compound & space group & functional & bulk modulus [GPa] \\
\hline
monoclinic Y2IrSi2 & C2/m, monoclinic & DFT-PBEsol & 120 \\
MgCu5 & C2/m & DFT-PBEsol & 128 \\
TiPtCuAl & F-43m & PET-OMat-S (machine-learned potential) & 160 \\
orthorhombic Ga3NPSb & Imm2, orthorhombic & PET-MAD-S 1.6 (machine-learned potential) & 84 \\